## monoclinic zirconia, pair made of a substitutional Cl impurity at the O site and a substitutional Mg impurity at the Zr site, charge -1, on the O site with 3 Zr at 2.05 to 2.16 Å, atom: Zr with 6 O at 2.05 to 2.26 Å and 1 Cl at 2.54 Å, 2.5 Å from the defect
r2SCAN results
ground-state Bader charge of Zr: 2.62 e
shift in the QTAIM atomic charge of Zr from its value in the defect-free crystal: -0.04 e